r2SCAN with spin-orbit coupling predicts that LiHg$_{2}$InTe$_{4}$ (No. 121) has a valley splitting at the valence band maximum (r2SCAN) of 0.000 meV.